When the monoclinic Cu2Ga2TeS3(001) surface in C2 (S termination above Ga, from the bulk band edges) is calculated with HSE06, the valence band maximum below the vacuum level is 6.0 eV.
We ran r²SCAN on the orthorhombic La3Gd5O12(101) surface in I2_12_12_1 (GdO termination above O and Gd2O2, from the bulk band edges) and found that its valence band maximum below the vacuum level is 4.8 eV.
When the rutile zinc fluoride(101) surface in P4_2/mnm (F termination above Zn, from the bulk band edges) is calculated with HSE06, the valence band maximum below the vacuum level is 9.8 eV.
We ran r2SCAN+rVV10 on the tetragonal SrCuPS4(112) surface in I-4 (S termination above 2 S, from the bulk band edges) and found that its valence band maximum below the vacuum level is 5.2 eV.
When the orthorhombic MgHf2O5(100) surface in Cmcm (MgHf2O5 termination above MgHf2O5, from the bulk band edges) is calculated with HSE06, the valence band maximum below the vacuum level is 7.2 eV.
We ran HSE06 on the tetragonal AgPb4O4Cl(101) surface in P4/n (Pb termination above OCl and AgPb, from the bulk band edges) and found that its valence band maximum below the vacuum level is 6.0 eV.
We ran HSE06 on the orthorhombic Sr4Fe4O11(021) surface in Cmmm (O termination above Fe4O5, from the bulk band edges) and found that its valence band maximum below the vacuum level is 6.7 eV.
When the orthorhombic Ag3NbSe2S2(111) surface in Cmm2 (Ag (out of Ag2Se) termination above S, from the bulk band edges) is calculated with HSE06, the valence band maximum below the vacuum level is 5.1 eV.
We ran HSE06 on the triclinic Y3AgO6(001) surface in P-1 (a half-occupied layer of Ag termination above O, from the bulk band edges) and found that its valence band maximum below the vacuum level is 6.9 eV.
When the trigonal BaPdWO6(0001) surface in P312 (a half-occupied layer of Ba termination above 3 O, from the bulk band edges) is calculated with HSE06, the valence band maximum below the vacuum level is 4.7 eV.
When the hexagonal Ba3Cr2WO9(10-10) surface in P6_3/mmc (2 O termination above Ba2Cr2O2, from the bulk band edges) is calculated with r2SCAN+U, the valence band maximum below the vacuum level is 4.3 eV.
We ran HSE06 on the (0001) surface of tetradymite-type Sb2Te2Se in R-3m (ending in Te over Sb, from the bulk band edges) and found that its valence band maximum below the vacuum level is 4.7 eV.
When the monoclinic ordered GeTe0.75S0.25(10-1) surface in P2/c (Ge4Te3S termination above Ge4Te3S, from the bulk band edges) is calculated with HSE06, the valence band maximum below the vacuum level is 4.3 eV.
When the monoclinic Zn2Sn2As3P(110) surface in C2 (a half-occupied layer of As termination above Zn, from the bulk band edges) is calculated with HSE06, the valence band maximum below the vacuum level is 4.9 eV.
We ran r²SCAN on the (101) surface of Ba2SrWO6 in I4/m (ending in half a plane of Sr over O, from the bulk band edges) and found that its valence band maximum below the vacuum level is 3.3 eV.
When the tetragonal AgCu2PSe4(110) surface in I-42m (AgPSe2 termination above Se, from the bulk band edges) is calculated with r²SCAN, the valence band maximum below the vacuum level is 5.7 eV.
When the orthorhombic Ba4In2O7(021) surface in Cmcm (a half-occupied layer of In termination above Ba, from the bulk band edges) is calculated with r2SCAN+rVV10, the valence band maximum below the vacuum level is 3.4 eV.
We ran r2SCAN+U+rVV10 on the (001) surface of α-VO(SO4) in P4/n (ending in O over 4 O, from the bulk band edges) and found that its valence band maximum below the vacuum level is 7.1 eV.
We ran r²SCAN on the (100) surface of SrAgTeF in P4/nmm (ending in SrAgTeF over SrAgTeF, from the bulk band edges) and found that its valence band maximum below the vacuum level is 4.1 eV.
When the triclinic C18H10Cl8CuF4N2S2(001) surface in P-1 (Cl (out of CCl) termination above H, H (out of CH), CuC (out of CuC2), C (out of CH), N and C, from the bulk band edges) is calculated with r2SCAN+rVV10, the valence band maximum below the vacuum level is 6.2 eV.
When the trigonal CaAlSiH(10-10) surface in P3m1 (AlH termination above Si, from the bulk band edges) is calculated with r²SCAN, the valence band maximum below the vacuum level is 5.4 eV.
When the tetragonal BaCuTeF(100) surface in P4/nmm (BaCuTeF termination above BaCuTeF, from the bulk band edges) is calculated with HSE06, the valence band maximum below the vacuum level is 3.8 eV.
We ran r²SCAN on the tetragonal GaCrTaO6(100) surface in P4_2nm (3 O termination above GaCrTa, from the bulk band edges) and found that its valence band maximum below the vacuum level is 6.8 eV.
When the cubic perovskite cesium strontium fluoride(210) surface (SrF2 termination above CsF, from the bulk band edges) is calculated with HSE06, the valence band maximum below the vacuum level is 8.1 eV.